Formula	Symmetry	Case	Theory	Remark	Smallest aluminum–nitrogen separation at maximum stress between atoms that were neighbours at zero strain [Å]	Largest separation of initially neighbouring aluminum and nitrogen atoms at the highest stress reached [Å]	Smallest boron–nitrogen separation at maximum stress between atoms that were neighbours at zero strain [Å]	Largest separation of initially neighbouring boron and nitrogen atoms at the highest stress reached [Å]
AlN	P63mc	ordered alloy with B on 1 of 4 Al sites, wurtzite structure, neutral Al3BN4 cell of symmetry Cm, B fills whole (0001) planes, in tension along [0001], other stresses relaxed	r2SCAN meta-GGA	the cell distorts with no load, and only one orientation of that was followed; B has broken a bond, so the cell is no longer wurtzite	1.86	2.25	1.57	1.70